Simulation summary

Within DFT-PBE, CaCo4O8 in R-3m is found to have a net magnetic moment of 0.16 μB per atom.